Simulation summary

r2SCAN+rVV10 predicts that the reaction SiH4(g) + H* → SiH3* + H2(g) (exchange with a surface group; the molecule's Si atom gives one of its own H atoms to the leaving group, and takes the surface's) at a surface Ge atom on H-covered Ge(001)-2×1 (2.56 nm² cell) has a Si-Ge distance at the transition state (a bond that the reaction forms) of 3.71 Å, a Si-H distance at the transition state (a bond that the reaction forms) of 2.83 Å, a H-H distance at the transition state (a bond that the reaction forms) of 1.15 Å, a Si-H distance at the transition state (a bond that the reaction breaks, shorter of two) of 1.52 Å, a Si-H distance at the transition state (a bond that the reaction breaks, longer of two) of 1.65 Å and a Ge-H distance at the transition state (a bond that the reaction breaks) of 1.54 Å.
r2SCAN+SOC gives orthorhombic CuPtAsS2 (space group No. 36) (r2SCAN structure, axes a < c < b) (remark: its Fermi surface is small, so slight doping could change this greatly; it has a gap, or nearly one, in some functional, so may be no metal) a product ρλ of resistivity and mean free path (constant mean free path, along a) of 377 ×10⁻¹⁶ Ω m², a product ρλ of resistivity and mean free path (constant mean free path, along b) of 622 ×10⁻¹⁶ Ω m², a product ρλ of resistivity and mean free path (constant mean free path, along c) of 528 ×10⁻¹⁶ Ω m² and a product ρλ of resistivity and mean free path (constant mean free path, from the conductivity's mean over directions) of 488 ×10⁻¹⁶ Ω m².
r²SCAN gives an O atom (bonded to 1 In and 3 Zn at 1.94 to 2.11 Å) in a-InGaZnO4 obtained at a quenching rate of 3 K ps⁻¹ (defect-free, quenched sample 7) (remark: such values missed their lab check; a learned potential made the glass) a quadrupole coupling C_Q of ¹⁷O of -1.86 MHz and a field-gradient asymmetry η of 0.53.
rev-vdW-DF2 predicts that C2H6 adsorbed on Si-terminated ZrSi2(021) (axes c < a < b) (remark: this method missed its lab check) has an adsorption energy (negative if bound) of -0.20 eV and a formation energy (against CH4(g) and H2(g)) of 0.51 eV.